Task: estimate the HSEsol result for the (010) surface of TiSn2 [Fddd] (7.3 Å film).
Answer: computed Eg 0.00 eV